Computed values

According to PBE0-D3(BJ)//ωB97X-D3(BJ), gas-phase WF4Cl fragmenting into WF4 and atomic chlorine (remark: not checked against measurements) has a BDE at 0 K of 3.39 eV. According to ωB97M-V/C-PCM//B3LYP-D4, the breaking of the germanium-germanium bond in Ge(GeH3)2F-GeH3 (a molecular model of germanium) by the HF2⁻ ion in water (1 M etchant, 3 more waters treated explicitly, direct channel with no intermediate adduct, distinct from the lowest-lying path found) (remark: this method missed its lab check; ωB97M-V's barriers for Ge and SiGe are far above those from measured etch rates) has a Gibbs free energy of activation ΔG‡ at 25 °C for the greatest climb from the reactants or any previously reached minimum of 145.8 kJ/mol. At the RPBE + defect scattering theory level, nitrogen displaced off-center from the silicon lattice site in Si2W (I4/mmm) (remark: not checked against measurements; only the initial slope, as a whole at.% may add far less; may not be converged with the cell's size) shows a direction-averaged residual resistivity per atomic percent in the dilute limit of 18.8 μΩ cm per at.%. According to HSE06 (partly with r2SCAN force constants) + T-matrix and Boltzmann transport, a H dopant on an As site (HAs) in cubic AsB (F-43m) (300 K, 1E20 defects/cm3, defect charge -1 e, 1 unpaired e⁻, H relaxed away from the ideal site, RTA solution without free-carrier scattering) (remark: the same calculation in r2SCAN missed its lab check on dopants that give free carriers; leaves out scattering by the defect's spin or reorientation) has a cut-off frequency below which phonon modes account for 50% of the lattice heat conduction of 1.9 THz and a mean free path below which phonons carry 50% of the heat of 550 nm. According to PBE0-D3(BJ)//ωB97X-D3(BJ), the gas-phase dissociative electron attachment e⁻ + Si(nPr)Cl3 → SiCl3⁻ + nPr (remark: not checked against measurements) has an Eth (thermochemical, 0 K) of 0.93 eV. According to LAK + Boltzmann transport, one fluorine atom per cell adsorbed on MnP-type RhSi(010) (lateral cell area of 142 Å²) (remark: the same calculation in r2SCAN missed its lab check on pure metals) has a 1 − p, with p the Fuchs specularity parameter (0 for specular reflection) of 0.688, a surface-scattering contribution to the resistivity–thickness product per surface, thick-film limit, averaged over current directions of 139.55 μΩ cm nm, a (ρ − ρ_bulk)·d per surface of a thick film, current parallel to [100] of 227.79 μΩ cm nm, a (ρ − ρ_bulk)·d per surface of a thick film, current parallel to [001] of 51.13 μΩ cm nm, an effective diffuse-scattering area per defect of -1.4 Å² and a Δ(ρt) relative to the clean surface, per defect per nm² of -2.84 μΩ cm nm. According to r2SCAN with HSE06 band edges, an Al dopant on a Nb site (AlNb) in ζ-Nb2O5 (remark: a charge may not be stable; the host's gap is unsure; the carriers probably lie mostly on the host's atoms) has a (0/-) defect level above the top of the valence band of 1.09 eV, a (0/-) defect level below the bottom of the conduction band of 2.97 eV, a (-/2-) defect level above the top of the valence band of 1.17 eV and a (-/2-) defect level below the bottom of the conduction band of 2.89 eV. At the PBEsol ΔSCF on HSE06 geometries level, an Al atom (bonded to 3 O at 1.71 to 2.20 Å and 1 N at 1.90 Å; 2.5 Å from the defect's centre; 1.0 Å into the amorphous Al2O3 from the interface at the N face (000-1) of Al0.25Ga0.75N) at an O vacancy (charge +2; 1.1 Å into the amorphous Al2O3 from the interface at the N face (000-1) of Al0.25Ga0.75N) in a stack of Al0.25Ga0.75N(0001)–Al2O3 interface structure (remark: atoms' shifts narrowly missed their lab check; one small model of the interface; the glass has partly ordered; includes a wider rearrangement of the stack; the frozen core made Al's shifts 12% off in test molecules; includes this model's interface dipole) shows an Al 2p CLS, final-state term (zero at the mean line inside defect-free Al0.25Ga0.75N) of 0.24 eV. At the RPBE on rescaled rev-vdW-DF2 geometries level, a single arsenic solute atom on a substitutional site 2.3 Å below the (111) surface of platinum (remark: the same calculation in rev-vdW-DF2 missed its lab check on pure metals) shows a substitutional incorporation energy (As source: gaseous AsH3 minus 3/2 H2, Pt sink: crystalline Pt) of -0.84 eV and an energy of segregation from the corresponding site 4.6 Å deep to this site (negative if favorable) of -0.39 eV. At the ωB97M-V//r2SCAN+rVV10 level, acetylacetone (enol) adsorbed on Si(100)-(2×1), with one H on each dimer atom (molecularly adsorbed at 0.85 per nm²) (remark: not checked against measurements; at best metastable, as a reacted form is lower in r2SCAN+rVV10) shows an adsorption energy (negative if bound) of -0.55 eV. According to RPBE, a single Ru adatom on one layer of pseudomorphic Ru on Mo(110) (remark: the same calculation in r2SCAN+rVV10 missed its lab check on metal adatoms; probably depends on the cell's size; the added element's arrangement is assumed) has an energy change on adsorbing an isolated atom on the surface (negative if bound) of -4.923 eV. At the r2SCAN level, the (111) ISF in zb-Ga0.25In0.75As (random alloy) (no solute redistribution) (remark: this method missed its lab check) shows a γSF of 31.7 mJ/m². According to scalar-relativistic r2SCAN, the isolated neutral Cd–Pt diatomic system (lowest-energy state found, ratio of the interatomic potential to the unscreened nuclear repulsion) (remark: not checked against measurements) has a screening function Φ(R = 0.9 Å) of 0.00774 and a screening function Φ(R = 1 Å) of 0.00544. According to r2SCAN-D4//ωB97X-D3(BJ), Cl⁻ formation from gaseous HfF3Cl by electron-induced ion-pair dissociation, leaving HfF3⁺ (remark: not checked against measurements) has an Eth (thermochemical, 0 K) of 9.79 eV. At the transition-state theory on r2SCAN+rVV10 (no better than guessing on published processes) level, the initial uptake of MoO2Cl2 after the inhibitor 3-hexyne (100 Pa; a full layer wherever it stays) on bare Ru(0001) vs. a-HfO2 (6.7 OH/nm²) (p_precursor = 10 Pa) (remark: this method missed its lab check on sticking probabilities; first steps on ideal surfaces, not a film's selectivity; one patch of a glass that a learned potential made; the limits are for a further step that takes 1 s or no time; this approach missed its lab check on selectivity; uptake on Ru(0001) is rough) shows a lower estimate of log10 of the relative uptake rate, Ru(0001) vs. HfO2, at T = 250 °C of -9.6, a lower estimate of log10 of the relative uptake rate, Ru(0001) vs. HfO2, at T = 400 °C of -11.4, a lower estimate of log10 of the relative uptake rate, Ru(0001) vs. HfO2, at T = 550 °C of -12.4, a maximum log10 ratio of uptake rates, Ru(0001) over HfO2, at 250 °C (upper bound) of -4.9, a maximum log10 ratio of uptake rates, Ru(0001) over HfO2, at 400 °C (upper bound) of -4.7 and a maximum log10 ratio of uptake rates, Ru(0001) over HfO2, at 550 °C (upper bound) of -4.5. According to r2SCAN+rVV10//rev-vdW-DF2, the reaction CH2CH* + O* → CH2C* + OH* on Rh(211) (remark: the same calculation in rev-vdW-DF2 missed its lab check; the slab's lower magnetic state isn't used) has an E_act vs. separately adsorbed reactants of 0.87 eV. According to HSE06, a Mn dopant on an Al site (MnAl) in sapphire (Al2O3) (charge state +1, 3 unpaired electrons) has an on-site IFC of Mn (softest axis) of 33.0 eV/Å², a middle eigenvalue of the on-site force-constant matrix of Mn of 34.7 eV/Å² and an on-site spring constant k_max of manganese in the direction of greatest stiffness of 34.7 eV/Å². At the scalar-relativistic MP2 level, an isolated pair of neutral C and Fe atoms (lowest electronic state found, head-on collision, by centre-of-mass energy) (remark: not checked against measurements; far from CCSD(T), as second order isn't enough) shows a r_min at 1 eV of 1.137 Å, a r_min at 3 eV of 1.098 Å, a r_min at 10 eV of 1.003 Å and a r_min at 30 eV of 0.865 Å. At the ωB97M-V/C-PCM//B3LYP-D4 level, the attack of aqueous F⁻, accompanied by NH4⁺, on SiO2 (modeled by the SiF3-OSi(OH)3 cluster) with rupture of the Si–O bond (microsolvated by 3 additional H2O, c(preassociated etchant) = 1 mol/L, associative path) (remark: this method missed its lab check) shows a ΔGRC relative to isolated reactants (T = 25 °C) of 8.4 kJ/mol, a ΔG_TS1 relative to the sum of the isolated reactants (Si–F bond making, T = 25 °C) of 11.9 kJ/mol, a ΔG(INT1, adduct) at 25 °C relative to separated reactants of -36.5 kJ/mol, a free energy of the second transition state (formation of the Si–O bond) relative to the isolated reactants at 25 °C of -18.4 kJ/mol, a ΔG(separated reactants → adduct Int2) at 25 °C of -32.1 kJ/mol and a ΔG(INT3, adduct) vs. separated reactants at 25 °C of 7.5 kJ/mol. At the ωB97X-D3(BJ) level, gaseous GeH2(SMe2) (name: (dimethyl sulfide)dihydridogermanium) shows a distance between the central Ge atom and a coordinating H atom of 1.595 Å, a Ge–S interatomic distance of 2.425 Å, a H–Ge–H valence angle of 93 °, a minimum H-Ge-S angle of 86 ° and a largest hydrogen–germanium–sulfur bond angle of 87 °. According to ωB97M-V//ωB97X-D3(BJ), gaseous GeF4 (name: germanium tetrafluoride) (remark: not checked against measurements) has a VEA of 0.20 eV, an adiabatic electron affinity Eea of 1.50 eV and a first VDE of the corresponding monoanion of 3.68 eV. At the DD-r2SCAN level, a vacant Al site next to an Y dopant on an Al site (VAl–YAl) in AlN (spin magnetic moments of 2 and 3 μB in charge states +1 and 0, respectively, metastable in charge state 0) (remark: the same atoms are lower as another defect; a lower electronic state was found; from an extrapolated curve; such barriers missed their lab check, and real ones can be far lower) shows a hole capture barrier Eb (classical, CCD, initial charge state q = 0) of 1.55 eV. According to HSE06 on r2SCAN geometries, an O atom (bonded to 1 In and 3 Zn; 3.28 Å from the defect) at an O vacancy (charge +2; the missing O was bonded to 2 In and 2 Zn; nearest metals In at 2.2 Å, Zn at 2.3 Å, Zn at 2.4 Å, In at 2.6 Å and Zn at 3.4 Å) in amorphous indium zinc oxide with an atomic In:Zn ratio of 1:2 (remark: such values missed their lab check; a learned potential made the glass; includes a lasting rearrangement of the glass) has a ¹⁷O NMR quadrupolar coupling parameter C_Q of -2.32 MHz. At the r2SCAN with HSE06 band edges level, interstitial Zn (Zn_{i}) in sinoite (N2OSi2) (remark: a lower state may be missing; such peaks were too low in GaN) shows an Eem (radiative h⁺ capture, initial charge 0) of 2.44 eV. At the r2SCAN level, H at the coincidence interface of Cu(111) with Ta-terminated trigonal Ta2N(0001) (most stable interstitial site, one solute atom per 0.72 nm², matched at 13:9 surface cells, rotated by 13.9°, Ta2N strained by -1.2% and -1.2%) (remark: not checked against measurements; an idealized interface, with no sites tried inside the Ta2N) shows a segregation energy from interstitial solution in bulk copper (negative when the solute is bound) of -0.50 eV. According to RPBE ΔSCF on r2SCAN+rVV10 geometries, a C atom (in CH3; bonded to 3 H, and to O of the surface) of reacted AlMeCl2 (split into AlCl2 (on Ir and O) and CH3 (on O)) on Ir(111)-(2×2) with 0.25 ML of O in fcc sites (adsorbed at an areal density of 0.98/nm²) (remark: not checked against measurements; other products may be lower) has a core-level C 1s binding-energy shift (relative to C bonded to 3 H and Al in gaseous AlMeCl2, after adding the adsorbate-free surface's work function) of 0.45 eV. At the LAK on r2SCAN geometries level, an H atom (neighbours Zn at 1.60 Å (which has 3 O), Zn at 2.04 Å (5 O); nearest O at 2.55 and 2.73 Å) at interstitial H (charge -1; as H on metal; nearest metals Zn at 1.6 Å, Zn at 2.0 Å, Zn at 2.6 Å, Ga at 3.1 Å and Ga at 3.2 Å) in low-density a-InGaZnO4 model with ρ = 5.53 g·cm⁻³ (remark: such values missed their lab check, which had only other elements; a learned potential made the glass; usually not the lowest form at this charge) shows a nuclear quadrupole coupling constant C_Q of ²H of 0.057 MHz and an EFG tensor asymmetry of 0.28. According to r2SCAN, interstitial H next to a Cd dopant on a Ga site (H_{i}–Cd_{Ga}) in GaN (charge 0, Cs symmetry, local vibrational mode: the 2nd highest of 4, a bend or wag of H across its bond to N) has a harmonic wavenumber of 1020 cm⁻¹. According to r2SCAN, interstitial O in amorphous In-Ga-Zn oxide (In:Ga:Zn = 1:1:2) (charge 0, as a peroxide ion, with O bonded to Ga at 1.93 Å, In at 2.19 Å, and O bonded to In at 2.07 Å, Zn at 2.20 Å) (remark: a learned potential made the glass) has an O–O bond length of 1.479 Å, a highest harmonic vibrational frequency of the defect atoms (host fixed) of 876 cm⁻¹ and an average Bader charge of those O atoms of -0.70 e. At the r2SCAN+rVV10 level, the etch step (*O)3Si(OCH3) + HCl(g) → (*O)3SiCl + CH3OH(g) (HCl replacing OCH3) on low-cristobalite SiO2(101) carrying 4.9 single silanol (≡Si–OH) sites per nm² (1.63 nm² surface cell) shows a slab valence band maximum (VBM) including surface states, relative to vacuum, before reaction of -7.68 eV, a vacuum-referenced lowest unoccupied eigenvalue of the slab prior to the step of -1.42 eV, a highest occupied eigenvalue of the reacted slab, referenced to the vacuum level, with no gas-phase products present of -8.24 eV and a lowest unoccupied energy level of the slab relative to vacuum after the reaction step and removal of any gaseous product of -1.59 eV. At the scalar-relativistic LDA level, the isolated neutral Kr–Ba diatomic system (pair energy minus the sum of the isolated-atom energies, lowest state found) (remark: not checked against measurements) shows a pair potential V(r) at r = 2.4 Å of 1.997 eV, a pair potential V(r) at r = 2.6 Å of 0.912 eV, a pair potential V(r) at r = 2.8 Å of 0.402 eV, a pair potential V(r) at r = 3 Å of 0.171 eV, a pair potential V(r) at r = 3.25 Å of 0.051 eV and a pair potential V(r) at r = 3.5 Å of 0.000 eV. According to CCSD(T)//ωB97X-D3(BJ), Br⁻ formation from gaseous ZnBrI by electron-induced ion-pair dissociation, leaving ZnI⁺ (remark: not checked against measurements) has an Eth (thermochemical, 0 K) of 8.85 eV.